DFT results

MACE-MPA-0 (machine-learned potential) run on L12 FePd3 (space group Pm-3m), +1.6% biaxial strain in the (110) plane finished: strain energy E_s = 7.552 meV atom⁻¹, average in-plane stress (tensile positive) = 5.001 GPa
PET-OMAD-S (machine-learned potential) run on monoclinic Ga2InYO6 (space group No. 8), uniaxially strained by +2.4% along [100] finished: strain energy E_s = 2.448 meV atom⁻¹, axial stress under uniaxial loading (tensile positive) = 2.744 GPa
EAM (force field) run on FeCo2Ni (space group C2/m), -1.5% uniaxial strain along [010] finished: strain energy E_s = 1.333 meV atom⁻¹, axial stress under uniaxial loading (tensile positive) = -2.809 GPa
PET-OMat-S (machine-learned potential) run on cubic SnAgNi2 (space group No. 225), +2.4% (111) biaxial strain, out-of-plane dimension fixed finished: strain energy E_s = 15.00 meV atom⁻¹, average in-plane stress (tensile positive) = 6.358 GPa
PBEsol run on ordered Hf0.5Zr0.5Se3, two-dimensional (2D) nanosheet, biaxially strained in plane by +1% finished: strain energy E_s = 1.696 meV atom⁻¹, average in-plane stress σ_2D (+ tensile, − compressive) = 1.159 N/m
PET-MAD-S 1.6+D3(BJ) (machine-learned potential) run on GeC7 (space group P-43m), +0.5% biaxial strain in the (001) plane finished: strain energy E_s = 0.878 meV atom⁻¹, average in-plane stress (tensile positive) = 3.973 GPa
r²SCAN+D3(BJ) run on beta-Ge3N4 (space group P63/m), +3% biaxial strain in the (0001) plane finished: strain energy E_s = 29.52 meV atom⁻¹, average in-plane stress (tensile positive) = 12.39 GPa
r2SCAN run on monoclinic In6Se7 (space group No. 11), uniaxially strained by +1.6% along [010] finished: strain energy E_s = 1.242 meV atom⁻¹, axial stress under uniaxial loading (tensile positive) = 0.960 GPa
PBE run on cubic barium titanate (space group No. 221), ε_biax = +3% in the (110) plane finished: strain energy E_s = 23.73 meV atom⁻¹, average in-plane stress (tensile positive) = 9.280 GPa
GFN1-xTB (tight binding) run on rhombohedral AlGa6As7 (space group No. 160), uniaxially strained by +3% along [1-100] finished: strain energy E_s = 5.050 meV atom⁻¹, axial stress under uniaxial loading (tensile positive) = 2.281 GPa
rev-vdW-DF2 run on orthorhombic Sn6SSe5 (space group No. 38), -3% (001) biaxial strain, out-of-plane dimension fixed finished: strain energy E_s = 19.51 meV atom⁻¹, average in-plane stress (tensile positive) = -4.202 GPa
PET-MAD-S 1.6 (machine-learned potential) run on monoclinic GaYInScN4 (space group No. 10), ε = +1.6% along [100], all other strain components zero finished: strain energy E_s = 3.024 meV atom⁻¹, axial stress under uniaxial loading (tensile positive) = 4.904 GPa